formula & symmetry & case & functional & remark & result \\
\hline
Ba2Ti6O13 & C2/m & - & r2SCAN meta-GGA & - & largest local moment 0.28 μ_B; magnetization 0.00 T; FM stabilisation energy against the most favourable competing order -13 meV per magnetic atom \\
Mn2Fe3Al4 & I4/mmm & - & r2SCAN, at 300 K with vibrations & - & equilibrium volume at 300 K (r2SCAN + phonons) 13.15 Å^3/atom \\
CuNiV4O12 & C2 & - & r2SCAN+U & the magnetic order is undecided & largest local moment 1.68 μ_B; magnetization 0.15 T; FM stabilisation energy against the most favourable competing order 0.0 meV per magnetic atom \\
LiCu2SbS4 & I-42m & - & Boltzmann equation in r2SCAN & - & lattice thermal conductivity anisotropy ratio κ_max/κ_min at 300 K (BTE, r2SCAN) 1.08; lowest directional κ_L at 300 K (r2SCAN, phonon BTE) 4.66 W/mK; average frequency-normalised phonon broadening at 300 K at the r2SCAN level 3.6 %; BTE-calculated mean phonon thermal conductivity κ_ph at 300 K using the r²SCAN functional 4.79 W/mK \\
Ru3Rh7 & C2/m & - & r2SCAN meta-GGA & - & theoretical density 12.45 g/cm^3; formation energy with respect to competing phases 34 meV/atom; cohesive energy (E_coh) 5.67 eV atom⁻¹; DOS at E_F 1.07 per eV per atom \\
Mn5Co6Ga & Cmmm & (100) face & r2SCAN meta-GGA & - & surface energy σ 2.30 J m⁻² \\
CuMg2GaSe4 & I-42m & - & AMSET without the carriers' screening of phonons (r2SCAN's bands fitted to HSE06's, with spin-orbit coupling) & - & POP share of the total hole scattering rate at 600 K (pure crystal) 96 %; AMSET peak σS² along the most favorable axis divided by σS² along the least favorable axis at equal p-type doping and 600 K 1.3; doping-optimised p-type AMSET power factor along the most favourable axis at 600 K 9.1 μW/(cm K²); hole conductivity σ_p from AMSET (10¹⁹ holes/cm³, 600 K) 9 S/cm; hole mobility at p = 10¹⁹ cm⁻³ and 600 K (AMSET) 5 cm²/Vs \\
Hf5ZnSb3 & P6_3/mcm & (10-10) face & r2SCAN meta-GGA & - & surface energy σ 1.20 J m⁻² \\